DFT results

Calculations on Y6C3Se2S in C2/m with HSE06 hybrid DFT yield a formation energy from the elements of -1.42 eV/atom. Calculations on CN2Ti4 in I4/mmm with DFT (PBEsol) (remark: doubtful: two programs disagree under PBEsol) yield a formation energy from the elements of -1.44 eV/atom. Calculations on MgNbZn2 in Fm-3m with HSE06 hybrid DFT yield a formation energy from the elements of 0.17 eV/atom. Calculations on CaMg7Se8 in F-43m with r2SCAN meta-GGA yield a formation energy from the elements of -1.52 eV/atom.